According to r2SCAN+rVV10, As1 P1 Sn1 Zn1 in Cc has a G of 39 GPa and an E-modulus of 100 GPa. At the r2SCAN level, Al1 Cd2 Cu1 S4 in I-4 shows a computed band gap of 1.33 eV. At the HSE06 level, RbCuMnSe2 in I-4m2 shows a computed lowest direct bandgap of 2.73 eV. According to r2SCAN+rVV10, CsSnS3 in P-1 has an atomic volume of 30.2 Å³ per atom. At the r2SCAN level, Ge1 Ni1 Y1 in Pnma shows an atomic volume of 17.6 Å³ per atom. At the r2SCAN level, Gd2Ni7 in R-3m shows a G of 62 GPa and an E-modulus of 162 GPa. According to r2SCAN+rVV10, K2In2Te3 in C2/m has a computed band gap of 1.32 eV. According to HSE06, Fe2GeO5 in P-1 has a computed lowest direct bandgap of 3.25 eV. At the r2SCAN+rVV10 level, the (210) surface of NbSeOF7 in Pnma shows a surface energy of 0.16 J/m2. According to TASK, Zr3SiO8 in I-42m has a computed band gap of 5.24 eV. At the r2SCAN+rVV10 level, Li2PbI4 in Cmmm shows a G of 10 GPa and an E-modulus of 26 GPa. According to r2SCAN, a Hf1 S1 Se2(001) slab in P21/m has an ionization energy of 5.77 eV. At the the study of adsorption in HSE06 (starting from r2SCAN's structures) level, the (110) surface of AgAlTe2 in I-42d shows an adsorption energy E_ads of CO calculated with the HSE06 hybrid functional of -0.41 eV. At the HSE06 level, Cu2InGaTe4 in I-4 shows an E_f of -0.42 eV per atom. According to r2SCAN, Ag1 Rh1 Te4 in P21/c (slab: large) has a ΔE_O* (r2SCAN) of 1.84 eV. According to r2SCAN, Ba1 Ni2 Sn2 in C2/m has an atomic volume of 23.4 Å³ per atom. At the r2SCAN+rVV10 level, the (104) surface of Sc4AuGa3 in P4/mmm shows a surface energy of 1.37 J/m2. At the r2SCAN level, Be2 Mn1 Si1 in R3m shows a density ρ of 3.90 g/cm³, an E_hull (compound itself excluded from the hull) of 219 meV per atom, an atomisation energy per atom of 3.90 eV per atom and a total density of states (TDOS) at E_F of 0.35 per eV per atom. According to r2SCAN, Ag3Au3In in P63/m has an atomic volume of 17.9 Å³ per atom. According to a learned potential, on slabs that it relaxed and DFT didn't, Ti6CSe2 in C2/m has a Wulff-averaged surface energy from slabs optimized by a machine learning interatomic potential without DFT relaxation of 1.81 J/m2, an area fraction of the dominant facet family in the Wulff shape (MLIP-relaxed slabs, no DFT relaxation) of 25 %, a flatness of the Wulff construction from slabs optimized with a machine-learned interatomic potential and not with DFT of 1.338, a Wulff shape elongation (MLIP-relaxed slabs, no DFT relaxation) of 1.1 and a Wulff particle sphericity Ψ (surface slabs relaxed by a machine-learning force field, not DFT) of 0.93. According to an optimally tuned hybrid with spin-orbit coupling, In2 Se4 Te1 in I4/m has a computed band gap of 2.19 eV. According to r2SCAN, Cr1 O4 W1 in Cmmm has a density ρ of 7.92 g/cm³, an E_hull (compound itself excluded from the hull) of 42 meV per atom and an atomisation energy per atom of 6.11 eV per atom. At the HSE06 level, LiSiON in Pca21 shows a computed lowest direct bandgap of 7.20 eV. At the r2SCAN+rVV10 level, Sc9 Te2 in Cmc21 shows a Wulff shape elongation of 1.03, a degree of flatness of the equilibrium particle shape of 1.159, a surface area fraction of the dominant form on the equilibrium crystal shape of 23 %, an area-weighted mean surface energy from the Wulff construction of 1.27 J/m2, an energy of formation of a 5 nm nanocrystal of -0.283 eV per atom and an ECS sphericity of 0.95.